At the PET-OMat-S (machine-learned potential) level, a N-for-P substitution (NP) in ordered MgSnP₀.₅As₁.₅ (C2) (substitution level 1/4) shows an energy of substitution of 0.64 eV.
According to r²SCAN+rVV10, the (100) surface plane of PtGaSi (P4/nmm) (slab thickness = 10.2 Å) (remark: doubtful) has a D(E) averaged from about 0.2 eV below to about 0.2 eV above E_F of 0.401 states/eV per atom.
According to r²SCAN, Rb₅CoTeO₂ (P4/mmm) has a maximum atom-resolved spin moment of 1.765 μ_B.
According to GGA-PBEsol, CoCu₄ (R3̄m) has a magnetic moment of 0.30 μB per atom.
According to r²SCAN, the (100) surface of TlInSe (C2/m) (10.8 Å film) has a surface energy per unit area of 0.20 J/m².
According to HSE, PbPdF₄ (I4/mcm) has a calculated maximum bandgap in the neighbourhood of the Fermi energy of 3.184 eV and a calculated energy separation between the highest filled and lowest empty states of 3.184 eV.
According to PET-MAD-S 1.6 (machine-learned potential), the (110) surface plane of Ti₅Ru₃ (P4/mmm) (slab thickness = 8.6 Å) has a surface energy per unit area of 2.53 J/m².
According to HSE, a Hf-for-Zr substitution (HfZr) in Ba₂ScZrO₆ (Fm3̄m) (substitution level 1/4) has a D(E) averaged from about 0.4 eV below to about 0.4 eV above E_F of 0.537 states/eV per atom.
At the HSE level, the (11-20) surface of BaSrSbI (R3m) (7.3 Å film) shows an ionization energy of 3.55 eV.
According to r²SCAN+SOC, ZrPdSi (P-62m) (remark: doubtful: it includes the strain energy of another functional's geometry) has an E_form of -1.00 eV/atom.
At the HSE level, MoRuIrO₆ (P3m1) shows a magnetic moment of 0.21 μB per atom.
According to HISS+SOC, the (112̄0) surface plane of LiLuTe₂ (R3̄m) (slab thickness = 6.3 Å) has a calculated smallest direct gap of 1.668 eV.